Computed values

## chalcostibite CuS2Sb, Ge_S center (3-fold site), 1 in 16
r2SCAN results
remark: doubtful
substitution energy: 2.2 eV

## C3HfNbTa (space group P3m1), Si_C center (site 5 of 6), 1 in 24
OFR2 results
density of states within about 0.4 eV of the Fermi energy: 0.346 states/eV per atom